First-principles data

compound  symmetry  case  theory  remark  result
cubic ZrN  -  -  DFT-r2SCAN  -  density of states within about 0.4 eV of the Fermi level 0.316 states/eV per atom
TiN  I4/mmm  -  DFT-r2SCAN  -  density of states within about 0.4 eV of the Fermi level 0.418 states/eV per atom
RuCuAl4  P4/mmm  neutral Ru-on-Cu antisite, 24-atom cell  DFT-PBEsol  -  density of states within about 0.4 eV of the Fermi level 0.342 states/eV per atom
ZrHf  P-6m2  -  DFT (LDA)  -  density of states within about 0.4 eV of the Fermi level 0.997 states/eV per atom
Si2CGe  R3m  neutral C_Si (3-fold site), 28-atom simulation cell  DFT (LDA)  -  density of states within about 0.4 eV of the Fermi level 0.193 states/eV per atom
Heusler SnFe2Ti  -  Al_Sn, dopant: Al, 25%  DFT-PBE  -  density of states within about 0.4 eV of the Fermi level 0.454 states/eV per atom
Si6C5Ge  P1  -  SCAN  -  density of states within about 0.4 eV of the Fermi level 0.078 states/eV per atom
NbTiO4  P-421m  -  DFT-PBE  -  density of states within about 0.4 eV of the Fermi level 0.520 states/eV per atom
GaCu2Ba  R-3m  -  DFT-r2SCAN  -  density of states within about 0.4 eV of the Fermi level 0.490 states/eV per atom
CoFeB  Fmmm  -  DFT-PBEsol  -  density of states within about 0.4 eV of the Fermi level 0.879 states/eV per atom; spin polarisation near the Fermi level -26.35 %; largest spin moment on one atom 1.734 μB
CuZrSiAs  P4/nmm  -  DFT (LDA)  -  density of states within about 0.4 eV of the Fermi level 0.216 states/eV per atom
B2 AlIr  -  neutral Al_Ir, 32-atom simulation cell  DFT-PBEsol  doubtful  density of states within about 0.4 eV of the Fermi level 0.253 states/eV per atom
NbZrTiN3  Fmm2  -  RPBE  -  density of states within about 0.4 eV of the Fermi level 0.438 states/eV per atom
Sn2Al2WTi  Cc  -  revTPSS  -  density of states within about 0.4 eV of the Fermi level 0.532 states/eV per atom
NbTa2N3  P-62m  W_Nb, 1/6 substitution  DFT-PBE  -  density of states within about 0.4 eV of the Fermi level 0.152 states/eV per atom
HfTa2ZrSi4  Pmm2  under +2% of biaxial strain in the (001) plane ({10-10} on the underlying hexagonal axes)  DFT (LDA)  -  density of states within about 0.4 eV of the Fermi level 0.476 states/eV per atom